First-principles data

According to r²SCAN, Cs3RbCa4As2Sb2 (space group I4mm) has a max. Γ phonon freq. (computed cell) of 236.7 cm^-1 and a mixing energy relative to Cs2Ca2AsSb and Rb2Ca2AsSb in the P4mm structure of 2.138 meV per atom.

According to PBEsol, triclinic Be4Zn3CdSe8 (space group P1) has a max. Γ phonon freq. (computed cell) of 521.9 cm^-1, a mixing energy relative to BeZnSe2 and BeCdSe2 in the Pna21 structure of 5.578 meV per atom and a hole effective mass mh* harmonically averaged over directions of 0.375 m_0.

At the r²SCAN level, orthorhombic In2GaBP4 (space group Pmm2) shows a max. Γ phonon freq. (computed cell) of 608.9 cm^-1.

According to LDA, trigonal germanium(IV) selenide (space group P-3m1) has a max. Γ phonon freq. (computed cell) of 281.1 cm^-1.

According to HSE06, monoclinic Cs2SrSn2Se2S2 (space group C2/m) has a max. Γ phonon freq. (computed cell) of 286.6 cm^-1.

At the r²SCAN+D4 level, monoclinic Ag3In2GaO6 (space group C2/m) shows a max. Γ phonon freq. (computed cell) of 639.5 cm^-1 and a mixing energy relative to AgInO2 and AgGaO2 in the R-3m structure of 13.94 meV per atom.

According to PET-OMAD-S (machine-learned potential), tetragonal Ca2MgIn3Zn6 (space group I4mm) has a max. Γ phonon freq. (computed cell) of 211.8 cm^-1.

According to r²SCAN, monoclinic Ga3AlSb3As (space group Pm) has a max. Γ phonon freq. (computed cell) of 333.7 cm^-1 and a mixing energy relative to Ga3AlSb4 and Ga3AlAs4 in the Amm2 structure of 28.37 meV per atom.